compound, symmetry, method, result
stannite Cu2ZnSnS4, -, r²SCAN, calculated lowest direct band-gap energy E_dir 0.366 eV
TiVMn4, P-3m1, SevenNet-0 (machine-learned potential), Hill shear modulus 33.42 GPa; Hill-averaged Young's modulus 95.62 GPa; second-order elastic constant C11 295.4 GPa; second-order elastic constant C12 215.3 GPa; second-order elastic constant C13 193.2 GPa; second-order elastic constant C33 273.9 GPa